ordered PbZnS₀.₅TeSe₀.₅ [Pm]
functional: LDA
remark: without LO-TO splitting
highest zone-center phonon: 290 cm-1